Simulation summary

Task: estimate the r2SCAN result for P on Ge's site with added H near the interface of pseudomorphic Si0.5Ge0.5 on Si(001) (3.5 Å from interface 1 on the Si$_{0.5}$Ge$_{0.5}$ side) (remark: one site in one model; the passivant doesn't stay bonded at the defect; this method missed its lab check).
Answer: Si-H bond distance, charge state 0 1.583 Å, ω$_e$ of the Si-H stretch, charge state 0 1571 cm-1, anharmonic ν̃(Si–H) stretch, charge state 0 1460 cm-1, harmonic ν̃(Si–D) for defect charge 0 1130 cm-1 and anharmonic ν(Si-D), q = 0 1072 cm-1